Calculated properties

At the rev-vdW-DF2 level, solid Sr(C5Me5)2(thf)2 (4 formula units per primitive cell of the C2/c molecular crystal) (remark: this method missed its lab check on differences between like compounds; this functional's sublimation energies depend on the pseudopotentials) shows an enthalpy of sublimation at 298 K of 175.7 kJ mol⁻¹.

At the PBE0-D4//rev-vdW-DF2 level, the sublimation Li2(hmds)2(C4H10O)2(s) → Li2(hmds)2(C4H10O)2(g) (C4H10O has SMILES CCOCC) (2 formula units per primitive cell of the P-4n2 molecular crystal) (remark: the same calculation in rev-vdW-DF2 missed its lab check on differences between like compounds) shows an enthalpy of sublimation at 298 K of 122.8 kJ mol⁻¹.